DFT results

[HSE06 hybrid DFT] ZnMg₅O₆ (space group C2/m) (remark: or more): least vertical distance from the electrons' band to the next, near its edge, in HSE06 = 3 eV
[HSE06 hybrid DFT] CdMg₂O₃ (space group Cmc2₁) (remark: or more): least vertical distance from the electrons' band to the next, near its edge, in HSE06 = 3 eV
[HSE06 hybrid DFT] AlCd₂AgO₄ (space group I-42m) (remark: or more): least vertical distance from the electrons' band to the next, near its edge, in HSE06 = 3 eV